DFT results

When TiRb₂BrCl₅ (I4mm) is calculated with r²SCAN, the theoretical density is 3.052 g/cm³, the average nearest-neighbor distance is 2.641 Å, the a is 7.150 Å, the unit-cell parameter c is 10.13 Å, the mean Br NN distance is 2.537 Å and the mean Cl NN distance is 2.347 Å.
When PdFe₄Ta (F4̄3m) is calculated with r²SCAN, the theoretical density is 10.80 g/cm³, the average nearest-neighbor distance is 2.528 Å, the a is 6.798 Å and the mean Ta-site bond distance (CN = 16) is 2.848 Å.
When In₃BN₂P₂ (P4̄m2) is calculated with r²SCAN, the theoretical density is 5.507 g/cm³, the average nearest-neighbor distance is 2.134 Å, the a is 3.553 Å, the unit-cell parameter c is 10.63 Å and the avg. 1NN shell distance (In site) is 2.174 Å.
When SnNi₂O₄ (Fd3̄m) is calculated with r²SCAN (remark: not the ground state), the theoretical density is 6.427 g/cm³, the average nearest-neighbor distance is 2.001 Å, the a is 8.528 Å and the mean Sn-site bond distance (CN = 4) is 1.977 Å.
When NiTaAs (P6̄2m) is calculated with r²SCAN, the theoretical density is 12.37 g/cm³, the average nearest-neighbor distance is 2.416 Å, the a is 6.122 Å, the unit-cell parameter c is 3.904 Å and the mean Ta-site bond distance (CN = 15) is 2.900 Å.
When TaLa₂NaS₆ (R3) is calculated with r²SCAN, the theoretical density is 4.487 g/cm³, the average nearest-neighbor distance is 2.559 Å, the a is 6.990 Å, the unit-cell parameter c is 17.69 Å and the mean S NN distance is 2.459 Å.
When ScZrSnN (P63mc) is calculated with r²SCAN, the theoretical density is 6.543 g/cm³, the average nearest-neighbor distance is 2.452 Å, the a is 3.288 Å, the unit-cell parameter c is 14.58 Å and the mean Zr-site bond distance (CN = 3) is 2.308 Å.
When In2GaAlP4 (P3m1) is calculated with r²SCAN, the theoretical density is 4.059 g/cm³, the average nearest-neighbor distance is 2.429 Å, the a is 4.008 Å, the unit-cell parameter c is 13.24 Å and the mean P-site bond distance (CN = 4) is 2.465 Å.
We ran GGA-PBEsol on Pd₃NiIr₄Si₄ (I4̄2m) and found that its theoretical density is 12.82 g/cm³, its average nearest-neighbor distance is 2.350 Å, its a is 5.118 Å, its unit-cell parameter c is 12.45 Å and its avg. 1NN shell distance (Ir site) is 2.305 Å.
We ran r²SCAN on PtRuMoW (Ama2) and found that its theoretical density is 15.79 g/cm³, its average nearest-neighbor distance is 2.535 Å, its a is 4.972 Å, its unit-cell edge length b is 7.124 Å, its unit-cell parameter c is 6.841 Å and its mean W-site bond distance (CN = 14) is 2.875 Å.
When Sc₄S₇O (Cm) is calculated with r²SCAN, the theoretical density is 3.116 g/cm³, the average nearest-neighbor distance is 2.301 Å, the a is 15.95 Å, the unit-cell edge length b is 3.828 Å, the unit-cell parameter c is 8.419 Å and the conventional-cell β is 119.4 degrees.
When Sn2STe (Pmn21) is calculated with r2SCAN+rVV10, the theoretical density is 5.774 g/cm³, the average nearest-neighbor distance is 2.768 Å, the a is 4.181 Å, the unit-cell edge length b is 11.59 Å, the unit-cell parameter c is 4.713 Å and the mean Sn-site bond distance (CN = 3) is 2.804 Å.
When In2IBr (P-1) is calculated with rVV10, the theoretical density is 4.454 g/cm³, the average nearest-neighbor distance is 2.897 Å, the a is 5.602 Å, the unit-cell edge length b is 6.213 Å, the unit-cell parameter c is 10.90 Å and the avg. 1NN shell distance (In site) is 2.953 Å.
We ran r²SCAN on Zn₂PdRh (P4/mmm) and found that its theoretical density is 10.43 g/cm³, its average nearest-neighbor distance is 2.601 Å, its a is 4.220 Å, its unit-cell parameter c is 3.041 Å and its mean Rh-site bond distance (CN = 8) is 2.601 Å.
We ran HSE on CdPb₂S₃ (Immm) and found that its theoretical density is 7.043 g/cm³, its average nearest-neighbor distance is 2.801 Å, its a is 4.056 Å, its unit-cell edge length b is 5.891 Å, its unit-cell parameter c is 12.30 Å and its mean Cd-site bond distance (CN = 2) is 2.726 Å.
When SnZrS₂Se₂ (Pm) is calculated with r2SCAN+rVV10, the theoretical density is 4.818 g/cm³, the average nearest-neighbor distance is 2.586 Å, the a is 6.085 Å, the unit-cell edge length b is 3.726 Å, the unit-cell parameter c is 6.569 Å and the conventional-cell β is 91.19 degrees.
When IrNbTaV (F4̄3m) is calculated with r²SCAN, the theoretical density is 13.80 g/cm³, the average nearest-neighbor distance is 2.724 Å, the a is 6.290 Å and the mean V-site bond distance (CN = 8) is 2.724 Å.
When Ge₂C₃ (Imma) is calculated with r²SCAN, the theoretical density is 5.055 g/cm³, the average nearest-neighbor distance is 1.778 Å, the a is 2.781 Å, the unit-cell edge length b is 2.957 Å, the unit-cell parameter c is 28.96 Å and the mean C-site bond distance (CN = 4) is 1.806 Å.
When Cu₃Ta (P6₃/mmc) is calculated with r²SCAN, the theoretical density is 11.72 g/cm³, the average nearest-neighbor distance is 2.582 Å, the a is 5.406 Å, the unit-cell parameter c is 4.160 Å and the mean Cu-site bond distance (CN = 12) is 2.646 Å.
When MoSiSb (P4/nmm) is calculated with r²SCAN, the theoretical density is 7.779 g/cm³, the average nearest-neighbor distance is 2.646 Å, the a is 3.606 Å, the unit-cell parameter c is 8.070 Å and the mean Mo-site bond distance (CN = 9) is 2.751 Å.
When ordered ZrAl₀.₅In₀.₅ (Pmmm) is calculated with r²SCAN, the theoretical density is 6.530 g/cm³, the average nearest-neighbor distance is 3.033 Å, the a is 3.094 Å, the unit-cell edge length b is 4.315 Å, the unit-cell parameter c is 6.177 Å and the mean Al-site bond distance (CN = 12) is 3.063 Å.
We ran r²SCAN on VRuZr₂N₄ (P3m1) and found that its theoretical density is 7.525 g/cm³, its average nearest-neighbor distance is 2.130 Å, its a is 3.040 Å, its unit-cell parameter c is 10.77 Å and its mean Ru-site bond distance (CN = 6) is 2.231 Å.
We ran r²SCAN on VP (vanadium monophosphide) (P6̄m2) and found that its theoretical density is 5.133 g/cm³, its average nearest-neighbor distance is 2.390 Å, its a is 3.123 Å, its unit-cell parameter c is 3.138 Å and its mean separation ⟨d⟩ between vanadium and its 6 closest neighbors is 2.390 Å. In the lab, VP (hexagonal, P63/mmc) shows a density of 4.7 g/cm³.
We ran r²SCAN on Zr3Ru3Ir3Al2In (Imm2) and found that its theoretical density is 11.46 g/cm³, its average nearest-neighbor distance is 2.710 Å, its a is 4.484 Å, its unit-cell edge length b is 13.45 Å, its unit-cell parameter c is 6.353 Å and its mean separation ⟨d⟩ between aluminum and its 8 closest neighbors is 2.722 Å.
We ran r²SCAN on RuNi₅Zr₄Hf₂ (I4mm) and found that its theoretical density is 9.450 g/cm³, its average nearest-neighbor distance is 2.724 Å, its a is 4.502 Å, its unit-cell parameter c is 19.36 Å, its mean separation ⟨d⟩ between ruthenium and its 8 closest neighbors is 2.779 Å and its mean separation ⟨d⟩ between nickel and its 8 closest neighbors is 2.769 Å.
When In₂NaI₂Cl (C2/c) is calculated with r²SCAN, the theoretical density is 4.400 g/cm³, the average nearest-neighbor distance is 3.009 Å, the a is 7.508 Å, the unit-cell edge length b is 14.99 Å, the unit-cell parameter c is 7.909 Å and the conventional-cell β is 113.3 degrees.
We ran GGA-PBEsol on Sr2Au2AsP (Amm2) and found that its theoretical density is 7.609 g/cm³, its average nearest-neighbor distance is 2.637 Å, its mean separation ⟨d⟩ between phosphorus and its 2 closest neighbors is 2.379 Å and its mean separation ⟨d⟩ between arsenic and its 2 closest neighbors is 2.495 Å.
We ran HSE on ordered LiSn₀.₅Ge₀.₅SeS (Cm) and found that its theoretical density is 3.833 g/cm³, its average nearest-neighbor distance is 2.389 Å, its a is 8.377 Å, its unit-cell edge length b is 9.534 Å, its unit-cell parameter c is 6.002 Å and its conventional-cell β is 129.4 degrees.
We ran GGA-PBEsol on CrCoF₆ (R3̄) (remark: not the ground state) and found that its theoretical density is 3.897 g/cm³, its average nearest-neighbor distance is 1.871 Å, its unit-cell parameter c is 13.16 Å and its mean Cr-site bond distance (CN = 6) is 1.860 Å.
We ran r²SCAN on AgPdCa₂P₂ (P6̄m2) and found that its theoretical density is 4.837 g/cm³, its average nearest-neighbor distance is 2.645 Å, its a is 4.176 Å, its unit-cell parameter c is 8.101 Å and its mean Ag-site bond distance (CN = 3) is 2.411 Å.
When AgCaCoH6 (F-43m) is calculated with r²SCAN, the theoretical density is 4.513 g/cm³, the average nearest-neighbor distance is 1.725 Å, the a is 6.792 Å and the mean Ag-site bond distance (CN = 12) is 2.407 Å.
When AlGaHgTeSe₃ (P1) is calculated with r²SCAN, the theoretical density is 5.628 g/cm³, the average nearest-neighbor distance is 2.481 Å, the a is 5.891 Å, the unit-cell edge length b is 5.962 Å, the unit-cell parameter c is 6.859 Å and the mean separation ⟨d⟩ between tellurium and its 3 closest neighbors is 2.676 Å.